{"formula": "Sc₃GaO", "sg": "P6₃/mmc", "xc": "r2SCAN+SOC", "density of states within about 0.4 eV of the Fermi level [states/eV per atom]": 0.772}
{"formula": "TiIrRhIn", "sg": "I-4m2", "xc": "r2SCAN+rVV10", "density of states within about 0.4 eV of the Fermi level [states/eV per atom]": 0.306}
{"formula": "MnFe₆Pt₂Ni", "sg": "P4mm", "case": "Co_Fe (next to 8 Fe and 4 Ni), 8.33% Co doping", "xc": "DFT-PBEsol", "density of states within about 0.4 eV of the Fermi level [states/eV per atom]": 1.062, "spin polarisation near the Fermi level [%]": -27.48, "net spin moment of the cell [μB]": 30.33, "largest spin moment on one atom [μB]": 2.858}
{"formula": "Co2FeSi", "sg": "Fm-3m", "case": "Na substituting for Co, 1 in 16", "xc": "hybrid DFT (HSE06)", "density of states within about 0.4 eV of the Fermi level [states/eV per atom]": 0.138, "spin polarisation near the Fermi level [%]": 69.02, "net spin moment of the cell [μB]": 46, "largest spin moment on one atom [μB]": 3.326}